Simulation summary

* a-SiO2 with 4.1 surface OH sites per nm², band of the symmetric C-H stretch of CH3 bonded to N (2 modes per cell) at the reacting site after the step O-H* + SiMe3(NMe2) → O-SiMe2(NMe2)* + CH4, cell covering 1.5 square nanometres: rev-vdW-DF2 (remark: one small patch, and a learned potential made the glass; the product may have lower forms) mean length of the stretching bonds 1.106 Å
* Si(110) with adsorbed H covering the rest of the surface, band of the Si-H stretch of SiH bonded to Ge and two Si (one mode per cell) at the reacting site before the step SiH2Cl2(g) → SiHCl2* + H* (at two bonded surface atoms (bare Ge and bare Ge)), cell covering 1.3 square nanometres: PBEsol mean length of the stretching bonds 1.513 Å